At the BEEF-vdW against the same mixture relaxed again level, TaO in No. 221 (compare: mixture) shows an energy in BEEF-vdW above the mixture of its competing phases of 26 meV per atom.
According to BEEF-vdW against the same mixture relaxed again, full-Heusler Ni2HfSn in No. 225 (compare: mixture) has an energy in BEEF-vdW above the mixture of its competing phases of 20 meV per atom.